hydroxylated rutile SnO<sub>2</sub>(110), 4.7 OH_t and 4.7 OH_b per nm², Sn atom (in C4H12N2Sn; bonded to 2 N, and to 2 O of the surface) of the adsorbed product of the step O-H* + O-Sn(NMe2)3* → (O)2Sn(NMe2)2* + HNMe2 (earlier: Sn(NMe2)4 binds at O-H and loses NMe2 as HNMe2), coverage 0.78 × 10¹⁴ cm⁻² | HSE06 ΔSCF on r2SCAN+rVV10 geometries (remark: its lab check passed, but had no case like this; its calibration, in a metal, may not carry over; the product may have lower forms) | Sn 3d5/2 binding energy (referenced to the vacuum level of the adsorbate-free surface, calibrated to one measured line) 492.43 eV
Ir(111) slab with a p(2×2) array of O adatoms in threefold fcc positions (¼ monolayer), Sn atom (bonded to 4 Cl, and to Ir of the surface) of intact adsorbed SnCl4, coverage 0.98 × 10¹⁴ cm⁻² | PBEsol ΔSCF on r2SCAN+rVV10 geometries (remark: its lab check passed, but had no case like this; its calibration, in a metal, may not carry over; at best metastable, as a reacted form is lower) | Sn 3d5/2 BE (vs. E<sub>F</sub>, one-point calibration to experiment) 485.64 eV